Calculated properties

antifluorite Mg2Ge [Fm-3m], Mo substituting for Mg, 1 in 32
functional: r2SCAN
ΔE_sub: 2.7 eV